Computed values

Q: What does rVV10 give for trigonal Hf2C (P-31m)?
A: The volume per atom is 16.5 Å³ per atom.

Task: estimate the r2SCAN meta-GGA result for orthorhombic LuTi2Al3Ga (Fmm2).
Answer: volume per atom 17.6 Å³ per atom

Task: estimate the HSE06 hybrid DFT result for orthorhombic VWN (Imma).
Answer: volume per atom 11.0 Å³ per atom

Q: What does mBEEF give for tetragonal ordered TaTiGe0.5Si0.5 (P4mm)?
A: The volume per atom is 15.5 Å³ per atom.

Q: What does HSE06 hybrid DFT give for YSc5Se3S3 (Cm)?
A: The volume per atom is 19.4 Å³ per atom.

Q: What does r2SCAN+D3(BJ)-ATM give for triclinic AlIn3N2PAs (P1) (-3% uniaxial strain along [001])?
A: The volume per atom is 18.6 Å³ per atom.

Task: estimate the r2SCAN+D3(BJ) result for Zr3S3SeTe2 (Cm).
Answer: volume per atom 26.4 Å³ per atom

Task: estimate the WC result for Cs2Na2Mg4SbAs3 (I4mm) (-2.4% biaxial strain in the (001) plane).
Answer: volume per atom 29.2 Å³ per atom